Computed values

Sr2Eu2Bi2O in I4/mmm by r²SCAN+rVV10 => spin polarisation of the current 100 %
Np2Rb5Cl12 in #2 by r²SCAN+U => spin polarisation of the current 100 %
Hf3VS8 in C2/m by r²SCAN+rVV10 => spin polarisation of the current 97 %
Zn2Ni2Ca3As4 in #164 by r2SCAN => spin polarisation of the current -12 %
LaK3F7 in #8 by r2SCAN => spin polarisation of the current -100 %
Ce3Na3GeS8 in #166 by r²SCAN+rVV10 => spin polarisation of the current 13 %
Pu3RbI8 in #166 by r²SCAN+rVV10 => spin polarisation of the current 100 %
NbAg2F8 in #12 by r²SCAN+rVV10 => spin polarisation of the current -100 %
Li4FeO9P2 in #12 by r²SCAN+U => spin polarisation of the current 100 %
Fe2LaCaO6 in #11 by r²SCAN+U => spin polarisation of the current 100 %
Rb4KCe3Se8 in R-3m by r²SCAN+rVV10 => spin polarisation of the current 100 %
PdK4O4 in #87 by r2SCAN => spin polarisation of the current -100 %
RbCe2S6 in Immm by r²SCAN+rVV10 => spin polarisation of the current 100 %
Cu3CaCs2F12 in #166 by r2SCAN => spin polarisation of the current -62 %
SnCeNa2Br8 in #10 by r²SCAN+rVV10 => spin polarisation of the current -15 %
Np2KSe6 in #71 by r²SCAN+rVV10 => spin polarisation of the current 100 %